DFT results

Formula, Space group, Theory, Result
Al₂GaZr, I4/mmm, SCAN, volume 17.4 Å^3/atom
ZnAu₂Sr, R-3m, DFT (PBEsol), "elastic constant C13 34.72 GPa; elastic constant C33 73.03 GPa; elastic constant C44 20.69 GPa; isotropically averaged Drude plasma energy 5.994 eV; bare in-plane plasma frequency ω_p,ab 6.880 eV; c-axis unscreened plasma energy 3.622 eV"